Task: estimate the vdW-DF2 result for an As atom occupying a S lattice site (next to 4 Bi) in SrBi₂S₄ (strontium bismuth sulfide) (Cmcm) (12.5% As doping).
Answer: total spin moment per cell 0.944 μ_B and largest local magnetic moment (spin contribution) 0.595 μ_B

Q: What does DFT (LDA) give for a Mg atom occupying a Li lattice site in LiCl₂ (lithium chloride) (P1̄) (substituted fraction x = 1/8)?
A: The total spin moment per cell is 1 μ_B and the largest local magnetic moment (spin contribution) is 0.428 μ_B.

Task: estimate the SCAN+rVV10 result for In substituting for Ge in Fe3Sn2Ge (P6/mmm) (1 in 6) (remark: not the ground state; doubtful).
Answer: total spin moment per cell 42.23 μ_B

Task: estimate the DFT-r2SCAN result for a B atom occupying a C lattice site in Cr₅Ge₃C (P6₃/mcm) (16.7% B doping) (remark: doubtful: the run may have ended in a false, metastable or unconverged electronic or spin state).
Answer: total spin moment per cell 41.54 μ_B and largest local magnetic moment (spin contribution) 2.258 μ_B

Q: What does WC give for a neutral La vacancy in LaVO₄ (lanthanum vanadium oxide) (I4₁/a) (supercell of 48 atoms)?
A: The total spin moment per cell is 2.993 μ_B and the largest local magnetic moment (spin contribution) is 0.552 μ_B.

Task: estimate the DD-RSH-CAM result for a Si atom occupying a Bi lattice site in Ca₄BiTe₂I (I4/mmm) (substituted fraction x = 1/4).
Answer: total spin moment per cell 1 μ_B and largest local magnetic moment (spin contribution) 0.185 μ_B

Q: What does DFT-PBEsol give for an As atom occupying a S lattice site in Th₂N₂S (P3̄m1) (substituted fraction x = 1/6) (remark: doubtful)?
A: The total spin moment per cell is 0.476 μ_B and the largest local magnetic moment (spin contribution) is 0.160 μ_B.

Task: estimate the HSEsol result for a Pd atom occupying a Ni lattice site in ZrNi₃S₃ (zirconium nickel sulfide) (R3̄) (substituted fraction x = 1/12) (remark: doubtful: the cells may be in different spin or electronic states, so their differences needn't come from the stated change).
Answer: total spin moment per cell 8 μ_B and largest local magnetic moment (spin contribution) 0.885 μ_B

Q: What does DFT-r2SCAN give for a neutral Al-on-Mn antisite defect (next to 4 Fe and 4 Mn) in intermetallic Mn₂FeAl (F4̄3m) (supercell of 32 atoms) (remark: doubtful: a reported test of magnetic order or of stability may not show what is said of it)?
A: The total spin moment per cell is 69.02 μ_B and the largest local magnetic moment (spin contribution) is 3.565 μ_B.

Task: estimate the r2SCAN+D3(BJ)-ATM result for a neutral S vacancy (site 2 of 3) in Hf₂S₃Se (P2₁/m) (supercell of 24 atoms) (remark: doubtful: the moment doesn't fit the electron count, so bands are partly filled on this k-mesh).
Answer: total spin moment per cell 1.754 μ_B and largest local magnetic moment (spin contribution) 0.201 μ_B

Q: What does r2SCAN+rVV10 give for a Pb atom occupying an In lattice site (site 1 of 4) in In₄Al₃As₆Sb (Cm) (substituted fraction x = 1/12) (remark: doubtful)?
A: The total spin moment per cell is 0.250 μ_B and the largest local magnetic moment (spin contribution) is 0.035 μ_B.

Q: What does DFT-PBEsol give for a Pb atom occupying a Ru lattice site in intermetallic RuAl₂ (I4/mmm) (4.17% Pb doping) (remark: doubtful)?
A: The total spin moment per cell is 0.000 μ_B.